First-principles data

MnGaGe (P4/nmm), -1.6% uniaxial strain along [100] by LDA+SOC → density of states N(E) averaged over approximately E$_F$ ± 0.2 eV 0.726 states/eV per atom, maximum local spin moment 2.032 Bohr magnetons, largest single-atom μ$_{orb}$ (magnitude) 0.029 Bohr magnetons; vs experiment: unstrained MnGaGe (Cu2Sb type, P4/nmm): ordered moment = 1.66 μB (for Mn, M(I) site)
ZnIr$_2$V (P4/mmm, No. 123), at 8 gigapascals by HSE06 → density of states N(E) averaged over approximately E$_F$ ± 0.2 eV 0.499 states/eV per atom, mean Fermi speed 6.127 10⁵ m/s